Formula & Symmetry & Theory & Result \\
\hline
α-NaFeO2-type HfSrN2 & R-3m & r2SCAN, averaged at 300 K & average hole effective mass 0.53 m0 \\
Ge2Te3I4 & C2/m & r2SCAN+D4, averaged at 300 K & average hole effective mass 1.01 m0 \\
TlGeSbO6 & P312 & r2SCAN, averaged at 300 K & average hole effective mass 4.10 m0 \\
Rb2HfBr6 & P63mc & r2SCAN+rVV10, averaged at 300 K & average hole effective mass 2.32 m0 \\
GeSbAsSe4 & R3m & r2SCAN+rVV10, averaged at 300 K & average hole effective mass 0.33 m0 \\
MgBa2H6 & P-3m1 & r2SCAN, averaged at 300 K & average hole effective mass 1.05 m0 \\
TeO3 & Fd-3m & r2SCAN, averaged at 300 K & average hole effective mass 3.49 m0 \\
Mg2CdAs2 & P3m1 & r2SCAN+rVV10, averaged at 300 K & average hole effective mass 0.42 m0 \\
YH2Se2Br & P21/m & r2SCAN, averaged at 300 K & average hole effective mass 0.90 m0 \\
LiSbTeO6 & R3 & r2SCAN, averaged at 300 K & average hole effective mass 4.13 m0 \\
HfOS & P213 & r2SCAN+rVV10, averaged at 300 K & average hole effective mass 1.26 m0 \\
Ca3GeS4 & R3m & a calculation of effective masses (r2SCAN on HSE06's structure, without spin-orbit coupling) & average hole effective mass 0.25 m0; electron DOS mass 0.26 m0; electron effective mass in the lightest direction 0.20 m0; electron effective mass in the heaviest direction 0.34 m0; interband spacing to the next-higher band at the electron band edge 0.47 eV; hole DOS mass 0.23 m0 \\
NbTl3S4 & I-43m & r2SCAN+rVV10, averaged at 300 K & average hole effective mass 0.95 m0 \\
SnPa2O6 & P-31m & r2SCAN+rVV10, averaged at 300 K & average hole effective mass 1.29 m0 \\
chalcopyrite magnesium silicon nitride & - & a calculation of effective masses (r2SCAN on HSE06's structure, without spin-orbit coupling) & average hole effective mass 1.78 m0; electron DOS mass 0.42 m0; electron effective mass in the lightest direction 0.39 m0; electron effective mass in the heaviest direction 0.45 m0; interband spacing to the next-higher band at the electron band edge 0.88 eV; hole DOS mass 4.41 m0 \\
Ga2Ca3As4 & C2/c & r2SCAN+rVV10, averaged at 300 K & average hole effective mass 0.29 m0 \\
chalcopyrite cadmium germanium phosphide & - & a calculation of effective masses (r2SCAN on HSE06's structure, without spin-orbit coupling) & average hole effective mass 0.35 m0; electron DOS mass 0.11 m0; electron effective mass in the lightest direction 0.10 m0; electron effective mass in the heaviest direction 0.12 m0; interband spacing to the next-higher band at the electron band edge 0.43 eV; hole DOS mass 0.36 m0 \\
InPbBr3 & R-3 & r2SCAN, averaged at 300 K & average hole effective mass 0.97 m0 \\
calcium metaantimonate & P63/mcm & r2SCAN, averaged at 300 K & average hole effective mass 2.34 m0 \\
barium iron tantalate & P4/mmm & r2SCAN, averaged at 300 K & average hole effective mass 0.70 m0 \\
SrNaP & P-62m & r2SCAN, averaged at 300 K & average hole effective mass 0.54 m0 \\
lithium zinc phosphide & P4/nmm & r2SCAN, averaged at 300 K & average hole effective mass 0.37 m0 \\
ThTe2I2 & C2/m & r2SCAN+D4, averaged at 300 K & average hole effective mass 1.67 m0 \\
AgTlRb2Br6 & P21/c & r2SCAN+rVV10, averaged at 300 K & average hole effective mass 0.86 m0 \\